Calculated properties

According to PBEsol, Zr<sub>2</sub>MnIn in P4/mmm has a theoretical band gap of 0.0 eV. At the LDA level, a sheet of Ga2TeSe (remark: doubtful) shows a VBM depth below vacuum of 5.6 eV. According to PET-OMat-S (machine-learned potential), BaSbO<sub>3</sub> in C2/m (uniaxial [001] strain of +1.5%) has an atomic volume of 16 Å3/atom. At the PBEsol level, Cu2Ni3Sn2 in C2/m (at 6 GPa) shows a theoretical band gap of 0.0 eV. According to vdW-DF, C<sub>4</sub>H<sub>12</sub>Cl<sub>2</sub>CoN<sub>20</sub> in P4nc (remark: doubtful) has a directional harmonic mean hole mass ⟨1/m<sub>h</sub>*⟩⁻¹ of 1.637 m_0. According to HSE06, Rb<sub>2</sub>FeSe<sub>2</sub> in Ibam has an atomic volume of 33 Å3/atom. According to PBEsol, CoNiAgAl<sub>3</sub> in I4/mmm (ordering with I4/mmm symmetry, 80% of pairs unlike) has an E<sub>f</sub> of -0.4 eV per atom. At the PBEsol level, PuRh2Si2 in I4/mmm (+3% biaxial strain in the (100) plane, other dimensions held) (remark: not the ground state) shows a magnetic moment of 1.1 μB/atom.